Calculations on SrGaTaO5 in C2/c with GGA-PBEsol yield a mh* (harmonic average over directions) of 2.492 m₀.
Calculations on ScBr2I in C2/m (+1.2% biaxial strain in the (001) plane) with r2SCAN+D3(BJ) yield a mh* (harmonic average over directions) of 0.751 m₀, an E_strain of 1.231 meV per atom and a mean in-plane stress σ∥ (positive = tensile) of 0.546 GPa.